crystal; system; method; remark; initial-state O 1s binding-energy shift (relative to its element's mean in the defect-free film) [eV]; initial-state O 1s binding-energy shift (relative to the same atom without the defect) [eV]
amorphous In-Ga-Zn-O (In:Ga:Zn = 3:1:1); "O atom (neighbours Ga at 1.84 Å (which has 4 O), Zn at 2.04 Å (5 O), Zn at 2.17 Å (4 O), In at 2.22 Å (4 O); 2.71 Å from the defect) at an O vacancy (charge 0; the missing O was bonded to 2 In and 2 Zn; nearest metals In at 1.6 Å, In at 1.8 Å, Zn at 2.3 Å, Zn at 2.5 Å and Zn at 3.2 Å)"; DFT (r2SCAN); "not checked against measurements; a learned potential made the glass; includes a lasting rearrangement of the glass; with the core hole its sign may differ"; 0.22; 0.78
a-InZnO (In:Zn = 1:2); "O atom (bonded to 2 In and 2 Zn; to 2 In and 3 Zn without the defect; 2.90 Å from the defect) at interstitial H (charge +1; as a hydroxyl; nearest metals Zn at 2.5 Å, Zn at 2.6 Å, Zn at 2.6 Å, Zn at 2.7 Å and Zn at 2.9 Å)"; DFT (r2SCAN); "not checked against measurements; a learned potential made the glass; without the cell's charged background, about 0.2 eV higher per unit of positive charge; with the core hole its sign may differ"; 0.06; 0.14
amorphous In-Ga-Zn oxide (In:Ga:Zn = 4:1:1); "O atom (bonded to 2 In and 1 Ga; 3.45 Å from the defect) at interstitial H (charge -1; as H on metal; nearest metals Ga at 1.6 Å, In at 2.8 Å, In at 3.1 Å, In at 3.3 Å and Ga at 3.3 Å)"; DFT (r2SCAN); "not checked against measurements; a learned potential made the glass; usually not the lowest form at this charge; without the cell's charged background, about 0.2 eV higher per unit of positive charge; with the core hole its sign may differ"; 0.29; -0.03
amorphous Ga-Zn oxide (Ga:Zn = 1:1); "O atom (bonded to 2 Ga and 1 Zn; 3.91 Å from the defect) at interstitial H (charge -1; as a hydroxyl; nearest metals Zn at 2.4 Å, Ga at 2.5 Å, Ga at 2.6 Å, Zn at 2.6 Å and Ga at 2.9 Å)"; DFT (r2SCAN); "not checked against measurements; a learned potential made the glass; metals trap two of the electrons; without the cell's charged background, about 0.2 eV higher per unit of positive charge; with the core hole its sign may differ"; 0.08; 0.10
amorphous Ga-Zn oxide (Ga:Zn = 1:2); "O atom (bonded to 2 Ga and 1 Zn; to 2 Ga and 2 Zn without the defect; 2.46 Å from the defect) at an O vacancy (charge +2; the missing O was bonded to 2 Ga and 2 Zn; nearest metals Zn at 2.1 Å, Ga at 2.5 Å, Ga at 2.6 Å, Ga at 2.6 Å and Zn at 2.7 Å)"; DFT (r2SCAN); "not checked against measurements; a learned potential made the glass; without the cell's charged background, about 0.2 eV higher per unit of positive charge; with the core hole its sign may differ"; 0.10; 0.09
a-GaZnO (Ga:Zn = 1:5); "O atom (bonded to 2 Ga and 1 Zn; 3.46 Å from the defect) at an O vacancy (charge +2; the missing O was bonded to 2 Ga and 1 Zn; nearest metals Ga at 1.9 Å, Zn at 2.2 Å, Zn at 3.3 Å, Zn at 3.5 Å and Zn at 3.5 Å)"; DFT (r2SCAN); "not checked against measurements; a learned potential made the glass; includes a lasting rearrangement of the glass; without the cell's charged background, about 0.2 eV higher per unit of positive charge; with the core hole its sign may differ"; 0.22; 0.13
amorphous In-Ga-Zn-O (In:Ga:Zn = 2:1:3); "O atom (bonded to 2 In, 1 Ga and 2 Zn; 3.07 Å from the defect) at an O vacancy (charge +2; the missing O was bonded to 2 In and 1 Zn; nearest metals In at 2.3 Å, In at 2.5 Å, Zn at 2.8 Å, Ga at 2.9 Å and Ga at 3.0 Å)"; DFT (r2SCAN); "not checked against measurements; a learned potential made the glass; without the cell's charged background, about 0.2 eV higher per unit of positive charge; with the core hole its sign may differ"; -0.28; -0.18
amorphous In-Ga-Zn oxide (In:Ga:Zn = 3:2:1); "O atom (bonded to 2 In, 1 Ga and 1 Zn; 3.22 Å from the defect) at interstitial H (charge -1; as H on metal; nearest metals Zn at 1.8 Å, In at 1.8 Å, In at 2.7 Å, Zn at 3.3 Å and Zn at 3.3 Å)"; DFT (r2SCAN); "not checked against measurements; a learned potential made the glass; usually not the lowest form at this charge; without the cell's charged background, about 0.2 eV higher per unit of positive charge; with the core hole its sign may differ"; -0.02; 0.03
a-InGaZnO₄ (low density, 5.53 g/cc); "O atom (bonded to 1 In and 2 Ga; 3.85 Å from the defect) at two interstitial H from a split H2 (charge 0; as one H on metal and a hydroxyl; the metals nearest to either H are Zn at 1.7 Å, Zn at 1.7 Å, Zn at 2.3 Å, Ga at 2.4 Å and Ga at 2.6 Å)"; DFT (r2SCAN); "not checked against measurements; a learned potential made the glass; with the core hole its sign may differ"; 0.31; 0.07
amorphous In-Ga-Zn-O (In:Ga:Zn = 2:3:1); "O atom (bonded to 2 In and 1 Ga; 2.01 Å from the defect) at interstitial H (charge +1; as a hydroxyl; nearest metals Ga at 2.3 Å, Ga at 2.6 Å, In at 2.6 Å, In at 3.0 Å and Ga at 3.0 Å)"; DFT (r2SCAN); "not checked against measurements; a learned potential made the glass; without the cell's charged background, about 0.2 eV higher per unit of positive charge; with the core hole its sign may differ"; 0.20; 0.19
a-InGaO (In:Ga = 2:1); "O atom (bonded to 2 In and 2 Ga; 3.44 Å from the defect) at an O vacancy with one H 2.6 Å away (charge -1; as H on metal; the missing O was bonded to 2 In and 1 Ga; the metals nearest to the vacant site are In at 1.4 Å, In at 1.9 Å, Ga at 2.2 Å, In at 3.4 Å and In at 3.4 Å)"; DFT (r2SCAN); "not checked against measurements; a learned potential made the glass; metals trap two of the electrons, and in HSE06 such forms are almost never as stable as charge +1; without the cell's charged background, about 0.2 eV higher per unit of positive charge; with the core hole its sign may differ"; 0.26; -0.07
amorphous In-Ga oxide (In:Ga = 1:5); "O atom (bonded to 1 In and 2 Ga; 2.33 Å from the defect) at interstitial H (charge +1; as a hydroxyl; nearest metals Ga at 2.3 Å, In at 2.4 Å, Ga at 2.5 Å, In at 2.7 Å and Ga at 2.8 Å)"; DFT (r2SCAN); "not checked against measurements; a learned potential made the glass; without the cell's charged background, about 0.2 eV higher per unit of positive charge; with the core hole its sign may differ"; -0.32; 0.24
a-InGaO (In:Ga = 3:1); "O atom (bonded to 3 In; to 4 In without the defect; 3.32 Å from the defect) at interstitial H (charge -1; as a hydroxyl; nearest metals In at 2.5 Å, In at 2.5 Å, In at 2.8 Å, In at 3.0 Å and In at 3.3 Å)"; DFT (r2SCAN); "not checked against measurements; a learned potential made the glass; it may ionize in a larger cell; metals trap two of the electrons, and in HSE06 such forms are almost never as stable as charge +1; includes a lasting rearrangement of the glass; without the cell's charged background, about 0.2 eV higher per unit of positive charge; with the core hole its sign may differ"; 0.13; 0.20
amorphous In-Ga-Zn oxide (In:Ga:Zn = 1:1:4); "O atom (bonded to 1 In, 1 Ga and 1 Zn; 3.26 Å from the defect) at an O vacancy (charge 0; the missing O was bonded to 2 In and 2 Zn; nearest metals In at 1.5 Å, Zn at 1.8 Å, Zn at 2.2 Å, Ga at 3.0 Å and In at 3.1 Å)"; DFT (r2SCAN); "not checked against measurements; a learned potential made the glass; with the core hole its sign may differ"; 0.20; 0.56
amorphous In-Zn oxide (In:Zn = 2:1); "O atom (bonded to 3 In and 1 Zn; 3.66 Å from the defect) at an O vacancy holding two H (charge 0; as two H on metals; the missing O was bonded to 1 In and 2 Zn; nearest metals Zn at 2.0 Å, In at 2.1 Å, Zn at 2.3 Å, In at 3.4 Å and In at 3.4 Å)"; DFT (r2SCAN); "not checked against measurements; a learned potential made the glass; with the core hole its sign may differ"; -0.16; -0.04
amorphous In-Ga-Zn-O (In:Ga:Zn = 1:4:1); "O atom (bonded to 3 Ga; 3.51 Å from the defect) at interstitial H (charge -1; as a hydroxyl; nearest metals Ga at 2.3 Å, Ga at 2.4 Å, Ga at 2.6 Å, Ga at 2.7 Å and Ga at 2.8 Å)"; DFT (r2SCAN); "not checked against measurements; a learned potential made the glass; metals trap two of the electrons, and in HSE06 such forms are almost never as stable as charge +1; includes a lasting rearrangement of the glass; without the cell's charged background, about 0.2 eV higher per unit of positive charge; with the core hole its sign may differ"; -0.21; 0.22